{"compound": "the reaction SiH(CH3)3* → Si(CH3)3* + H* on Mo(110) precovered with 10.7 F per nm²", "system": "1.12 nm² cell", "method": "harmonic transition-state theory on rev-vdW-DF2", "remark": "this method missed its lab check on clean surfaces' barriers; the layer has a lower arrangement that the search missed; the layer rearranges into a higher form than its reference, and a lower one may exist; any barrier to entering the layer is left out; may be too fast, as any rise to the separated fragments isn't counted", "log10 of the reactive sticking coefficient at 300 °C, neglecting site blocking by the layer": 0.0}
{"compound": "reaction Ru(CH3)Cp(CO)2* → Ru(CH2)Cp(CO)2* + H* on Ru(0001) precovered with 6.3 CH3 per nm²", "system": "1.59 nm² cell", "method": "harmonic transition-state theory on RPBE//rev-vdW-DF2", "remark": "the barrier may be too high, as the path starts above the reactants' lowest state; the layer rearranges into a higher form than its reference, and a lower one may exist; the search may have missed a lower arrangement of the layer; any barrier to entering the layer is left out; may be too fast, as any rise to the separated fragments isn't counted", "log10 of the reactive sticking coefficient at 300 °C, neglecting site blocking by the layer": -26.6}